DFT results

crystal & case & functional & remark & average bulk-based EA of the two surfaces [eV] \\
\hline
unsupported 8-cation-layer HfO$_{2}$ (112) slab cleaved from the tetragonal P42/nmc phase & Miller indices referred to a 3.6 × 3.6 × 5.2 Å cell, NH substituted for O, 1 per 36 Å² surface cell on each side & r2SCAN+rVV10 & not checked against measurements; it may have no barrier to the lower form; sensitive to the arrangement of H; only metastable; the k-mesh can miss a band edge & 2.18 \\